formula & functional & remark & result \\
\hline
NaLuS2(10-11) on a hexagonal CdS(11-20) substrate & r²SCAN+rVV10 & - & work of separation 0.54 J/m²; shortest distance across 2.56 Å; interface dipole -1.25 eV \\
CuZn(110) on MgO(110) (rock salt structure) & r²SCAN+rVV10 & this method failed a lab check: a work of adhesion's change between two substrates & work of separation 1.80 J/m²; work of adhesion (at most twice the metal's surface energy) 1.80 J/m²; contact angle 83 degrees \\
CaPtO3(110) on a Dy2O3(110) substrate & r²SCAN+rVV10 & - & work of separation 2.76 J/m²; shortest distance across 2.02 Å; interface dipole 1.26 eV \\
P-31m Ta2N(11-2-1) on P-6m2 InSe(0001) & r²SCAN+rVV10 & this method failed a lab check: work of separation & work of separation 1.53 J/m² \\
Ba2SnO4(001) on a NdOCl(001) substrate & r²SCAN+rVV10 & - & work of separation 0.38 J/m²; shortest distance across 3.27 Å; interface dipole -0.15 eV \\
Co2MnSi(110) on a Rh(110) substrate & r²SCAN+rVV10 & - & work of separation 4.66 J/m²; shortest distance across 2.43 Å; contact potential 0.21 eV \\
TiN(001) on NbN(001) (rock salt structure) & r²SCAN+rVV10 & - & work of separation 1.29 J/m²; work of adhesion (at most twice the metal's surface energy) 1.29 J/m²; contact angle 106 degrees; spacing 2.28 Å \\
CoSn(0001) on a Sr3P2O8(0001) substrate & r²SCAN+rVV10 & this method failed a lab check: work of separation & work of separation 0.72 J/m² \\
Bi(0001) on BaSO4(001) (baryte structure) & r²SCAN+rVV10 & this method failed a lab check: a work of adhesion's change between two substrates & work of separation 0.23 J/m²; work of adhesion (at most twice the metal's surface energy) 0.23 J/m²; contact angle 104 degrees \\
F-43m SiGe(110) on Fm-3m Na2Se(110) & r²SCAN+rVV10 & - & work of separation 0.78 J/m²; shortest distance across 2.39 Å; interface dipole 2.05 eV \\
I4/mmm Y2BiO2(001) on Pnnm RuP2(101) & r²SCAN+rVV10 & this method failed a lab check: work of separation & work of separation 3.28 J/m² \\
Ba5Nb4O15(0001) on a MgPdF6(0001) substrate & r²SCAN+rVV10 & - & work of separation 1.62 J/m²; shortest distance across 2.01 Å; interface dipole -4.96 eV \\
Ca4As2O(001) on a hexagonal MoTe2(0001) substrate & r²SCAN+rVV10 & - & work of separation 0.46 J/m²; shortest distance across 3.39 Å; interface dipole -0.64 eV \\
La2Zr2O7(110) on a MgSc2S4(110) substrate & r²SCAN+rVV10 & - & work of separation 1.38 J/m²; shortest distance across 1.97 Å; interface dipole -1.48 eV \\
Pt(111)/GaN(10−10) (wurtzite type) stack & r²SCAN+rVV10 & this method failed its lab check & work of separation 2.39 J/m²; work of adhesion (at most twice the metal's surface energy) 2.39 J/m²; contact angle 82 degrees \\
AlInP2(112) [zincblende (110)] on an OsAl2(001) substrate & r²SCAN+rVV10 & - & work of separation 1.67 J/m²; shortest distance across 2.37 Å; interface dipole 1.58 eV \\
CdSnP2(100) on a CaS(100) substrate & r²SCAN+rVV10 & - & work of separation 0.36 J/m²; shortest distance across 2.92 Å; interface dipole 0.18 eV \\
CoSn2(110) on a PtF4(010) substrate & r²SCAN+rVV10 & this method failed a lab check: work of separation & work of separation 3.06 J/m² \\
Pnnm FeAs2(101) on Pm-3m SrZrO3(100) & r²SCAN+rVV10 & - & work of separation 1.15 J/m²; shortest distance across 1.93 Å; interface dipole 1.84 eV \\
Bi(0001)/CoSi(110) (FeSi type) stack & r²SCAN+rVV10 & - & work of separation 1.00 J/m²; work of adhesion (at most twice the metal's surface energy) 0.62 J/m²; contact angle 0 degrees; spacing 1.51 Å \\
Fm-3m ThP(100) on Fm-3m PtSn2(111) & r²SCAN+rVV10 & - & work of separation 1.34 J/m²; shortest distance across 2.69 Å; contact potential -1.41 eV \\
Pnma YCuS2(100) on C2/m Ga2O3(100) & r²SCAN+rVV10 & - & work of separation 0.42 J/m²; shortest distance across 2.36 Å; interface dipole 0.83 eV \\
MgAg(100) on a PaAs(100) substrate & r²SCAN+rVV10 & - & work of separation 1.52 J/m²; shortest distance across 2.60 Å; contact potential 0.80 eV \\
Sb2Te3(0001) on a Bi2O2Se(103) substrate & r²SCAN+rVV10 & - & work of separation 0.38 J/m²; shortest distance across 3.20 Å; interface dipole -0.11 eV \\